Simulation summary

- rhombohedral LaAu4AgGa2 (R-3m), Ag-site Li, 1 in 4: DFT (PBEsol) (remark: doubtful) density of states within about 0.4 eV of the Fermi level 0.356 states/eV per atom
- tetragonal Cu5S4 (I-42m): DFT (r2SCAN) density of states within about 0.4 eV of the Fermi level 0.623 states/eV per atom
- tetragonal VSnO4 (I4_1md): DFT (PBEsol) density of states within about 0.4 eV of the Fermi level 0.345 states/eV per atom, spin polarisation near the Fermi level 96.43 %, shear modulus (Hill average) 92.75 GPa, Young's modulus (Hill average) 242.9 GPa, elastic constant C11 425.1 GPa, elastic constant C12 23.67 GPa
- tetragonal SrCaIr2Si2 (P4mm), neutral Ca on the Sr site, 24-atom cell: vdW-DF-cx density of states within about 0.4 eV of the Fermi level 0.472 states/eV per atom
- cubic ThPt4Ge12 (Im-3): SCAN+rVV10 density of states within about 0.4 eV of the Fermi level 0.438 states/eV per atom
- trigonal Hf10Ga6N (P-31m): DFT (PBEsol) density of states within about 0.4 eV of the Fermi level 0.678 states/eV per atom, shear modulus (Hill average) 71.36 GPa, Young's modulus (Hill average) 182.4 GPa, elastic constant C11 251.6 GPa, elastic constant C12 111.6 GPa, elastic constant C13 80.43 GPa
- tetragonal TaVRh6 (P4/mmm), Ta-site Hf, 1 in 4: TM density of states within about 0.4 eV of the Fermi level 0.646 states/eV per atom
- fluorite-type AuIn2, In-site Ag, 1 in 16: HSE12 density of states within about 0.4 eV of the Fermi level 0.278 states/eV per atom
- AlCoNiCu (Pmmm): DFT (PBEsol) density of states within about 0.4 eV of the Fermi level 0.850 states/eV per atom, spin polarisation near the Fermi level -39.24 %, largest spin moment on one atom 0.758 μB
- trigonal HfMoN2 (P312), Mo-site Bi (site 3 of 3), 1 in 9: DFT (r2SCAN) density of states within about 0.4 eV of the Fermi level 0.318 states/eV per atom
- MgCd3Cu6Ga2 (P3m1): hybrid DFT (HSE06) density of states within about 0.4 eV of the Fermi level 0.161 states/eV per atom
- tetragonal MoPd6Zn (P4/mmm), Mo-site Nb, 1 in 4: DFT (PBEsol) density of states within about 0.4 eV of the Fermi level 0.586 states/eV per atom
- Hg2CuTi-type Mn2CoGa, Mn-site Cu (next to 4 Co and 4 Mn), 1 in 16: DFT (PBEsol) (remark: doubtful) density of states within about 0.4 eV of the Fermi level 0.627 states/eV per atom, spin polarisation near the Fermi level 36.81 %, net spin moment of the cell 10.68 μB, largest spin moment on one atom 2.644 μB
- Ti2Ag (I4/mmm), Sb substituting for Ag, 1 in 9: DFT (r2SCAN) density of states within about 0.4 eV of the Fermi level 0.836 states/eV per atom
- trigonal TaSn3S2Se6 (P3m1), neutral vacant Se site (site 1 of 6), 48-atom cell: HSE06+D3(BJ) (remark: doubtful: the average over energy may be far from the value at the Fermi level itself, and can even change the other way) density of states within about 0.4 eV of the Fermi level 0.077 states/eV per atom
- Y2AgZn3Ga4 (P-4m2), In substituting for Zn (4-fold site), 1 in 12: DFT (r2SCAN) density of states within about 0.4 eV of the Fermi level 0.307 states/eV per atom